First-principles data

- orthorhombic PtTe8 (Fmmm): r2SCAN+rVV10 volume 30.4 Å³/atom
- GaAsO4 (Cmmm), (100) surface: r²SCAN ionization energy 8.00 eV
- monoclinic S3Ta: r2SCAN, from the optical spectrum plasma energy of the free electrons 2.06 eV
- monoclinic O4SnW (C2/c): HSE06 theoretical least direct gap 3.49 eV, theoretical band gap with spin-orbit coupling 3.40 eV; vs measured: O4SnW (β, P213): optical gap = 2.91 eV (powder, microcubes)
- trigonal Ga3Ir2 (P-3m1): G₀W₀@r2SCAN lifetime of electrons at 2 eV by G0W0 8.5 fs, inelastic mean free path of electrons at 2 eV by G0W0 6.5 nm, inelastic mean free path of electrons at 5 eV by G0W0 2.5 nm, lifetime of holes at 2 eV by G0W0 4.9 fs, inelastic mean free path of holes at 2 eV by G0W0 1.3 nm
- trigonal C3NbTi2 (P-3m1): r²SCAN net moment 0.00 μB/atom
- (1 0 0) cubic FeSSe surface (P2_13), no spin: r2SCAN+rVV10 ionization energy 5.20 eV
- ZnBe4Te5 (I-4), temperature: 300: Boltzmann equation in r2SCAN+rVV10 mean lattice thermal conductivity in r2SCAN with dispersion forces at 300 K 23.1 W/(m K), lattice thermal conductivity in its worst direction at 300 K by the Boltzmann equation in r2SCAN 22.94 W/(m K), ratio of the best direction's lattice thermal conductivity to the worst's at 300 K by the Boltzmann equation in r2SCAN 1.01, mean width of the phonons, as a share of their frequency, at 300 K by the Boltzmann equation in r2SCAN 0.51 %, share of the lattice thermal conductivity that is tunnelling between modes at 300 K by the Boltzmann equation in r2SCAN 0.39 %
- (1 1 0) cubic LiMg23Sr6 surface (Fm-3m): r²SCAN surface energy 0.67 J/m2
- triclinic AuPS4 (P-1): HSE06 theoretical band gap 1.78 eV
- orthorhombic Au2MgO4 (C222_1): r²SCAN density 9.19 g/cm³, energy above competing phases -27 meV/atom, cohesive energy 3.82 eV/atom
- monoclinic S2Sc2Se2Te3Y2 (P2/m): Boltzmann equation in r2SCAN share of the lattice thermal conductivity that is tunnelling between modes at 300 K by the Boltzmann equation in r2SCAN 4.75 %, ratio of the best direction's lattice thermal conductivity to the worst's at 300 K by the Boltzmann equation in r2SCAN 3.67, lattice thermal conductivity in its worst direction at 300 K by the Boltzmann equation in r2SCAN 1.00 W/(m K), mean width of the phonons, as a share of their frequency, at 300 K by the Boltzmann equation in r2SCAN 2.37 %, mean lattice thermal conductivity at 300 K by the Boltzmann equation in r2SCAN 2.64 W/(m K)